crystal  system  functional  remark  isotropic ¹H hyperfine coupling [MHz]  principal ¹H hyperfine value (smallest in size) [MHz]  principal ¹H hyperfine value (middle in size) [MHz]  principal ¹H hyperfine value (largest in size) [MHz]
a-In-Zn-O (cation ratio In:Zn = 5:1)  H atom (neighbours Zn at 1.75 Å (which has 3 O), In at 2.20 Å (4 O); nearest O at 2.38 and 2.74 Å) at interstitial H (charge 0; as H on metal; nearest metals Zn at 1.8 Å, In at 2.2 Å, In at 2.8 Å, In at 3.0 Å and Zn at 3.1 Å)  r2SCAN meta-GGA  a learned potential made the glass; the structure isn't a minimum in HSE06; this form is never the stable one in HSE06  732  731  732  734
a-In-Ga-O (cation ratio In:Ga = 1:2)  H atom (neighbours Ga at 1.56 Å (which has 3 O), Ga at 2.06 Å (4 O); nearest O at 2.38 and 2.54 Å) at an O vacancy with one H 3.7 Å away (charge 0; as H on metal; the missing O was bonded to 3 Ga; the metals nearest to the vacant site are Ga at 1.8 Å, Ga at 1.9 Å, In at 2.7 Å, Ga at 2.9 Å and Ga at 3.8 Å)  r2SCAN meta-GGA  not checked against measurements; a learned potential made the glass; this form is never the stable one in HSE06  10.6  9.4  10.2  12.2